crystal  space group  system  functional  remark  ΔE_sub [eV]
tetragonal GeSi3  P-4m2, #115  In at the Ge position (site 1 of 2), site fraction 1/12  HSE06  doubtful: the cell isn't fully relaxed  1.47